*Mo(NH$_{3}$)(PF$_{3}$)$_{5}$ → *Mo(NH$_{3}$)(PF$_{3}$)$_{4}$ + *PF$_{3}$ on β-Mo$_{2}$N(001) (Mo/N-terminated) | RPBE//rev-vdW-DF2 (remark: a lower path, on which other bonds change too, may exist; only an estimate, as no saddle converged) | activation barrier from the adsorbed reactant 1.17 eV
c-BN, V$_\text{N}$-Be$_\text{B}$ pair, charge -1, spin 1/2, about Cs symmetry, nucleus: N with 3 B at 1.52 to 1.53 Å and 1 Be at 1.70 Å, 4.06 Å from the atom with the most spin | DFT-HSE06 | isotropic ¹⁴N hyperfine coupling a 3.48 MHz | axial ¹⁴N hyperfine coupling b (A∥ = a + 2b) 0.70 MHz | quadrupole coupling eQVzz/h of ¹⁴N -1.86 MHz | field-gradient asymmetry η 0.07 | net spin on the atom (in its Voronoi cell) 0.011 electrons | net s spin on the atom (in its PAW sphere) 0.001 electrons
alpha-Al2O3 (R-3c), interstitial Pt, net spin 1 μB at charge +1 and 0 μB at charge 0 | DFT-HSE06 (remark: one vibration describes it poorly; such values missed their lab check) | Huang Rhys factor (charge +1, from the geometry of charge 0) 68 | effective phonon energy (charge +1, along the +1/0 configuration coordinate) 24 meV | Huang Rhys factor (charge 0, from the geometry of charge +1) 70 | effective phonon energy (charge 0, along the +1/0 configuration coordinate) 24 meV | emission width at 0 K (electron capture at charge +1) 0.50 eV | emission width at 0 K (hole capture at charge 0) 0.51 eV
clean GaAs(110) slab, C atom (in CH3; bonded to 3 H, and to Ga of the surface) of the adsorbed product of the step AlMe3 → AlMe2* + Me*, areal coverage of 0.74 per square nanometer | HSE06 ΔSCF on r2SCAN+rVV10 geometries (remark: its lab check passed, but had no case like this; the product may have lower forms) | core-level C 1s binding energy (from the vacuum level of the adsorbate-free surface, calibrated to one measured line) 287.93 eV
HfO$_{2}$ (Pca2$_{1}$), O$_\text{i}$-Ti$_\text{Hf}$ pair, net charge +2, oxygen site of coordination number 3, defect symmetry C1 | HSE06 at r2SCAN's lattice | bond length O-O (the shortest at the defect) 1.427 Å | bond length O-O (the 2nd shortest at the defect) 1.443 Å
a shorted capacitor of polar (Pca21) Hf0.5Zr0.5O2 (001) between W(110) electrodes, 8 cation planes thick, ordered alloy, bcc W strained to fit the film, abrupt single-domain model, polarization counted from cubic fluorite, with Ti in place of the metal of the electrode's first plane at its top interface, polarized away from the top interface, planes counted from the interface that the polarization points away from | r2SCAN+rVV10 (remark: not checked against measurements) | mean cation Bader charge in cation plane 1 2.28 e | mean cation Bader charge in cation plane 2 2.66 e | mean cation Bader charge in cation plane 3 2.67 e | mean cation Bader charge in cation plane 4 2.67 e | mean cation Bader charge in cation plane 5 2.67 e | mean cation Bader charge in cation plane 6 2.67 e
Mn substituting for Al at the Σ9 (221)[1-10] symmetric tilt grain boundary in CsCl-type NiAl, 1.35 solute atoms per nm² | r2SCAN + Landauer transport (remark: this method missed its lab check on pure metals' clean boundaries; a lower structure may exist; what a magnetic solute adds depends strongly on the functional; may not be converged) | specific resistance of one spin channel alone (spin up) 2.25 fΩ m² | specific resistance of one spin channel alone (spin down) 2.32 fΩ m²
aluminum (111) (clean starting surface, added chlorine coverage 3.6 nm⁻²), recoil ejection of AlCl from the surface, kick along the outward normal to the group fragment of 1 Al and 1 Cl as a whole with ligands that it shared with its neighbours, which has 8 Al-Al and 1 Cl-Al bonds to the surface and whose Al lies 3.55 Å below the highest atom, 0.83 nm² cell at 0 K, one trajectory after a recoil of 4.001 eV | r2SCAN molecular dynamics | largest displacement in the slab (as the fragment of 1 Al and 1 Cl comes clear) 1.32 Å
cubic Y$_{2}$O$_{3}$ (Ia-3), Ti$_\text{Y}$, at the Y site with 6 O neighbors (average distance 2.28 Å), spin moment 1 μB in the +2 charge state and 0 μB in the +1 charge state, with the +1 charge state in a metastable structure | DD-r2SCAN + one-dimensional multiphonon theory with HSE06 coupling (remark: the host also self-traps holes; from an extrapolated curve; such values missed their lab check badly, and real capture can be far faster) | direct multiphonon capture cross-section at 300 K (hole capture at charge +1) 3.7e-19 cm²
Si2CN4 (Aea2), Pt on Si's site | DD-RSH-CAM | distance from the Pt atom to its nearest neighbour, N (charge -4) 1.95 Å | displacement of the Pt atom from the lattice site (charge -4) 1.12 Å
O-vacancy defect with NH added, near the a-HfO$_{2}$/a-SiO$_{2}$ heterointerface, at a depth of 0.3 Å in amorphous HfO$_{2}$ from interface 1 | TASK (remark: one site in one model; the glass itself may hold the carrier; the same calculation in HSE06 missed its lab check) | transition level above valence band of amorphous HfO2 (+2/0) 0.30 eV
aqueous-phase [WOF$_{2}$(OH)$_{2}$]−, distorted trigonal bipyramidal, doublet | B3LYP-D4/C-PCM with no outer waters | highest harmonic wavenumber 3758 cm-1